{"formula": "zinc blende Al0.67Sc0.33N with Hf on 2.08% of the cation sites and C on 2.08% of the anion sites", "case": "stress-free, one quasi-random Al31Sc16HfCN47 cell", "xc": "r2SCAN+rVV10", "effective CN of N": 3.8, "average bond length l_av of N [Å]": 1.956, "effective CN of C": 4.0, "average bond length l_av of C [Å]": 2.007}